Calculated properties

cyclo[CH2CH2CH2CH2CH2]* + * → cyclo[CH2CH2CH2CH2CH]* + H* over Ni(111) by rev-vdW-DF2 -> r(C···H) of the scissile bond in the transition structure 1.63 angstrom, rigid-slab imaginary frequency at the first-order saddle point, given as a positive number 805 cm-1, net adsorbate charge at the transition state from Bader analysis -0.10 e, zero-point vibrational energy correction to the forward reaction barrier -0.15 eV
a-InGaZnO4 (cooling rate 270 K/ps), Ga atom (neighbours O at 1.87, 1.92, 1.93, 1.94 and 2.01 Å; nearest metal Ga at 2.79 Å), melt-quench model no. 8, without defects by LAK ΔSCF on r2SCAN geometries (remark: not checked against measurements; a learned potential made the glass) -> Ga 2p core-level binding energy shift relative to the Ga average in the defect-free film -0.27 eV